Simulation summary

- a-InGaZnO₄ obtained at a quenching rate of 3 K ps⁻¹, Ga atom (bonded to 4 O; to 5 O without the defect; 3.85 Å from the defect) at an O vacancy (charge +2; the missing O was bonded to 1 In and 2 Ga; nearest metals Ga at 2.2 Å, In at 2.5 Å, Ga at 2.7 Å, Ga at 3.2 Å and In at 3.7 Å): HSE06 on r2SCAN geometries (remark: such values missed their lab check; a learned potential made the glass; includes a lasting rearrangement of the glass) NQCC C_Q for Ga-71 -16.3 MHz
- amorphous multicomponent oxide with In, Ga and Zn cations in a mole ratio of 1:4:1, Ga atom (bonded to 5 O; 2.39 Å from the defect) at an O vacancy holding two H (charge 0; as two H on metals; the missing O was bonded to 3 Ga; nearest metals Ga at 1.8 Å, Ga at 2.0 Å, Ga at 2.4 Å, Ga at 2.8 Å and Zn at 3.2 Å): r2SCAN (remark: such values missed their lab check; a learned potential made the glass) NQCC C_Q for Ga-71 20.6 MHz, electric field gradient asymmetry parameter 0.72
- amorphous multicomponent oxide with In, Ga and Zn cations in a mole ratio of 2:2:1, Ga atom (bonded to 4 O; 2.84 Å from the defect) at interstitial H (charge -1; as H on metal; nearest metals Ga at 1.8 Å, In at 1.9 Å, Ga at 2.8 Å, In at 3.1 Å and In at 3.3 Å): HSE06 on r2SCAN geometries (remark: such values missed their lab check; a learned potential made the glass; usually not the lowest form at this charge) NQCC C_Q for Ga-71 -19.9 MHz
- amorphous multicomponent oxide with In, Ga and Zn cations in a mole ratio of 3:1:1, Ga atom (bonded to 5 O; 3.55 Å from the defect) at interstitial H (charge +1; as a hydroxyl; nearest metals In at 2.4 Å, In at 2.5 Å, In at 2.6 Å, Ga at 3.1 Å and In at 3.1 Å): r2SCAN (remark: such values missed their lab check; a learned potential made the glass) NQCC C_Q for Ga-71 14.7 MHz, electric field gradient asymmetry parameter 0.49
- amorphous Ga₂O₃, Ga atom (bonded to 4 O; to 5 O without the defect; 3.85 Å from the defect) at interstitial H (charge -1; as H on metal; nearest metals Ga at 1.6 Å, Ga at 1.7 Å, Ga at 2.5 Å, Ga at 2.6 Å and Ga at 3.2 Å): LAK on r2SCAN geometries (remark: such values missed their lab check; a learned potential made the glass; usually not the lowest form at this charge) NQCC C_Q for Ga-71 15.5 MHz
- amorphous multicomponent oxide with In, Ga and Zn cations in a mole ratio of 1:1:2, Ga atom (bonded to 4 O at 1.83 to 1.89 Å) (the lower in coupling of 2 such), defect-free, quenched sample 4: r2SCAN with semicore states (remark: such values missed their lab check; a learned potential made the glass) NQCC C_Q for Ga-71 -14.3 MHz
- amorphous multicomponent oxide with In, Ga and Zn cations in a mole ratio of 1:3:6, Ga atom (bonded to 4 O; 3.59 Å from the defect) at an O vacancy holding one H (charge +1; as H on metal; the missing O was bonded to 1 Ga and 3 Zn; nearest metals Zn at 1.7 Å, Zn at 1.9 Å, Zn at 2.2 Å, Ga at 2.9 Å and Zn at 2.9 Å): LAK on r2SCAN geometries (remark: such values missed their lab check; a learned potential made the glass) NQCC C_Q for Ga-71 11.6 MHz
- amorphous multicomponent oxide with In, Ga and Zn cations in a mole ratio of 1:3:2, Ga atom (bonded to 4 O; 3.24 Å from the defect) at an O vacancy holding one H (charge -1; as H on metal; the missing O was bonded to 2 Ga and 1 Zn; nearest metals Zn at 1.2 Å, Ga at 1.8 Å, Ga at 2.2 Å, Zn at 3.1 Å and Zn at 3.6 Å): HSE06 on r2SCAN geometries (remark: such values missed their lab check; a learned potential made the glass; metals trap two of the electrons, and in HSE06 such forms are almost never as stable as charge +1; includes a lasting rearrangement of the glass) NQCC C_Q for Ga-71 -18.9 MHz
- amorphous multicomponent oxide with In, Ga and Zn cations in a mole ratio of 1:2:1, Ga atom (bonded to 4 O at 1.82 to 1.87 Å) (the higher in coupling of 2 such), defect-free, quenched sample 3: r2SCAN (remark: such values missed their lab check; a learned potential made the glass) NQCC C_Q for Ga-71 7.0 MHz, electric field gradient asymmetry parameter 0.13
- amorphous In-Ga oxide (In:Ga = 1:2), Ga atom (neighbours O at 1.91, 1.92, 1.94, 1.95 and 1.99 Å; nearest metal Ga at 2.92 Å; 2.41 Å from the defect) at interstitial H (charge +1; as a hydroxyl; nearest metals Ga at 2.4 Å, Ga at 2.4 Å, Ga at 2.7 Å, Ga at 2.8 Å and Ga at 3.0 Å): LAK on r2SCAN geometries (remark: such values missed their lab check; a learned potential made the glass; includes a lasting rearrangement of the glass) NQCC C_Q for Ga-71 20.0 MHz, electric field gradient asymmetry parameter 0.25
- amorphous Ga-Zn-O with Ga:Zn = 1:1, Ga atom (bonded to 5 O at 1.86 to 1.97 Å), defect-free, quenched sample 1: r2SCAN (remark: such values missed their lab check; a learned potential made the glass) NQCC C_Q for Ga-71 13.4 MHz, electric field gradient asymmetry parameter 0.49
- amorphous In-Ga-O with In:Ga = 1:1, Ga atom (bonded to 5 O; 2.33 Å from the defect) at interstitial H (charge -1; as a hydroxyl; nearest metals Ga at 2.3 Å, In at 2.5 Å, In at 2.7 Å, In at 2.7 Å and In at 2.9 Å): HSE06 on r2SCAN geometries (remark: such values missed their lab check; a learned potential made the glass; metals trap two of the electrons, and in HSE06 such forms are almost never as stable as charge +1) NQCC C_Q for Ga-71 -17.5 MHz
- amorphous multicomponent oxide with In, Ga and Zn cations in a mole ratio of 4:1:1, Ga atom (bonded to 4 O; to 5 O without the defect; 3.68 Å from the defect) at an O vacancy holding one H (charge -1; as H on metal; the missing O was bonded to 3 In and 1 Ga; nearest metals In at 2.2 Å, In at 2.2 Å, Ga at 2.6 Å, In at 2.9 Å and In at 3.0 Å): LAK on r2SCAN geometries (remark: such values missed their lab check; a learned potential made the glass; metals trap two of the electrons, and in HSE06 such forms are almost never as stable as charge +1; includes a lasting rearrangement of the glass) NQCC C_Q for Ga-71 -14.5 MHz
- amorphous Ga-Zn-O with Ga:Zn = 2:1, Ga atom (bonded to 4 O; to 5 O without the defect; 3.13 Å from the defect) at an O vacancy (charge +2; the missing O was bonded to 2 Ga and 1 Zn; nearest metals Zn at 2.6 Å, Ga at 2.9 Å, Ga at 3.0 Å, Ga at 3.1 Å and Ga at 3.2 Å): r2SCAN (remark: such values missed their lab check; a learned potential made the glass) NQCC C_Q for Ga-71 -21.3 MHz, electric field gradient asymmetry parameter 0.35
- amorphous In-Ga oxide (In:Ga = 3:1), Ga atom (bonded to 4 O; 3.70 Å from the defect) at interstitial H (charge -1; as a hydroxyl; nearest metals In at 2.6 Å, In at 2.8 Å, In at 2.8 Å, In at 2.9 Å and Ga at 3.0 Å): LAK on r2SCAN geometries (remark: such values missed their lab check; a learned potential made the glass; the structure isn't a minimum in HSE06; it may ionize in a larger cell; metals trap two of the electrons, and in HSE06 such forms are almost never as stable as charge +1; includes a lasting rearrangement of the glass) NQCC C_Q for Ga-71 14.0 MHz
- amorphous multicomponent oxide with In, Ga and Zn cations in a mole ratio of 2:1:1, Ga atom (bonded to 4 O; 3.76 Å from the defect) at interstitial H (charge -1; as H on metal; nearest metals Zn at 1.5 Å, Ga at 2.1 Å, In at 2.6 Å, In at 3.2 Å and Ga at 3.5 Å): LAK on r2SCAN geometries (remark: such values missed their lab check; a learned potential made the glass; usually not the lowest form at this charge) NQCC C_Q for Ga-71 18.7 MHz
- amorphous Ga-Zn-O with Ga:Zn = 5:1, Ga atom (bonded to 4 O; 2.48 Å from the defect) at an O vacancy holding one H (charge +1; as H on metal; the missing O was bonded to 3 Ga; nearest metals Ga at 2.0 Å, Ga at 2.4 Å, Ga at 2.5 Å, Ga at 3.1 Å and Zn at 3.5 Å): LAK on r2SCAN geometries (remark: such values missed their lab check; a learned potential made the glass) NQCC C_Q for Ga-71 -26.9 MHz
- amorphous In-Ga-Zn oxide (In:Ga:Zn = 4:2:3), Ga atom (bonded to 5 O; 3.95 Å from the defect) at an O vacancy (charge 0; the missing O was bonded to 3 In and 1 Zn; nearest metals In at 1.9 Å, In at 2.2 Å, Zn at 2.3 Å, In at 2.3 Å and Zn at 3.2 Å): LAK on r2SCAN geometries (remark: such values missed their lab check; a learned potential made the glass; it may ionize in a larger cell) NQCC C_Q for Ga-71 -5.8 MHz